First-principles data

| crystal | method | remark | result |
|---|---|---|---|
| cubic ceria(111)/orthorhombic Cu$_{2}$CdSiSe$_{4}$(010) | r2SCAN+rVV10 | - | W$_{sep}$ 0.75 J m⁻²; closest atomic contact across the interface 1.94 angstrom; interface dipole Δ -0.47 eV |
| cubic lutetium oxide (110)/cubic zinc selenide (110) | r2SCAN+rVV10 | - | W$_{sep}$ 0.70 J m⁻²; closest atomic contact across the interface 1.93 angstrom; interface dipole Δ -1.60 eV |
| Ta(110) on Ta3N5(011) (pseudobrookite structure) | r2SCAN+rVV10 | - | interface distance d$_{int}$ 1.10 angstrom |
| monolayer tungsten disulfide in contact with graphite | r2SCAN+rVV10 with HSE06 band edges | this method failed a lab check: a barrier's change between two contacts, against spectra | barrier height Φ$_{Bn}$ 0.718 eV; barrier height Φ$_{Bp}$ 1.349 eV |